Computed values

formula & space group & case & method & result \\
\hline
Ag3TaSe2Te2 & Cmm2 & S substituting for Te, 1 in 8 & LC-ωPBE & calculated widest gap near the Fermi level 6.505 eV; calculated gap between filled and empty levels 6.505 eV \\
Ti3Ni2 & P4/mmm & (110) surface, 8.4 Å film & AM05 & work function 3.35 eV \\
rhombohedral Co$_2$PdNi$_5$ & R3m & - & GGA-PBEsol & bulk modulus 226 GPa \\
Y3ScO6 & Cmc21 & - & r2SCAN meta-GGA & lattice constant a 8.908 Å; lattice constant b 10.94 Å; lattice constant c 5.533 Å \\